First-principles data

compound & case & functional & sum of Nb atomic spin populations [electrons] & sum of O atomic spin populations [electrons] & sum of Zr atomic spin populations [electrons] \\
\hline
monoclinic zirconium(IV) oxide & (Nb_{Zr} + Oᵢ) complex, charge state -2, total spin 1/2, approximate point group C1 & PBEsol on HSE06 geometries & 0.67 & 0.22 & 0.11 \\